{"compound": "orthorhombic CeTmRu", "space_group": "Pnma, no. 62", "method": "r2SCAN", "bulk modulus [GPa]": 62}
{"compound": "triclinic Nd4NiMn3O12", "space_group": "P-1, no. 2", "method": "r2SCAN+U", "bulk modulus [GPa]": 169}
{"compound": "tetragonal MgP2", "space_group": "P43212, no. 96", "method": "r2SCAN", "bulk modulus [GPa]": 58}
{"compound": "triclinic NiGa7Si8O28", "space_group": "P1, no. 1", "method": "r2SCAN", "bulk modulus [GPa]": 128}
{"compound": "monoclinic Sc6AsSe5", "space_group": "C2/m, no. 12", "method": "r2SCAN", "bulk modulus [GPa]": 84}
{"compound": "cubic MgIr2Al", "space_group": "Fm-3m, no. 225", "method": "r2SCAN", "bulk modulus [GPa]": 209}
{"compound": "TiSe5", "space_group": "Cmcm", "method": "r2SCAN+D4", "bulk modulus [GPa]": 30}
{"compound": "orthorhombic GdMg2Ru", "space_group": "Cmcm, no. 63", "method": "r2SCAN", "bulk modulus [GPa]": 66}
{"compound": "monoclinic Co3Pb5Si", "space_group": "C2/m, no. 12", "method": "r2SCAN", "bulk modulus [GPa]": 76}
{"compound": "Tm3Sb", "space_group": "P42/n", "method": "r2SCAN", "bulk modulus [GPa]": 64}
{"compound": "tetragonal Nb2Co", "space_group": "I4/mcm, no. 140", "method": "r2SCAN", "bulk modulus [GPa]": 210}
{"compound": "tetragonal SrRhSi", "space_group": "P4/nmm, no. 129", "method": "r2SCAN", "bulk modulus [GPa]": 41}
{"compound": "orthorhombic TiIr", "space_group": "Cmmm, no. 65", "method": "r2SCAN", "bulk modulus [GPa]": 242}
{"compound": "SrBi4Ti4O15", "space_group": "Cmc21", "method": "r2SCAN", "bulk modulus [GPa]": 88}
{"compound": "monoclinic V15RuP64", "space_group": "C2, no. 5", "method": "r2SCAN", "bulk modulus [GPa]": 87}
{"compound": "trigonal MnAl3", "space_group": "P-3m1, no. 164", "method": "r2SCAN", "bulk modulus [GPa]": 100}